Calculated properties

Compound  Space group  System  Theory  Result
YSc6N7  Immm  -  DFT (LDA)  theoretical gap between filled and empty levels 0.000 eV
PbSnS2  P-1  point defect Au_{Sn}, 1 in 8  AM05  theoretical gap between filled and empty levels 0.000 eV
iron dititanate (FeTi2O5)  P-1  point defect S_{O} (next to 2 Fe and 2 Ti), 1 in 20  CAM-B3LYP  theoretical gap between filled and empty levels 4.903 eV; net spin moment of the cell 0.000 μB; largest spin moment on one atom 3.534 μB
SbTe  P-3m1  point defect P_{Sb} (site 2 of 3), 1 in 24  DFT-HSE06  theoretical gap between filled and empty levels 0.112 eV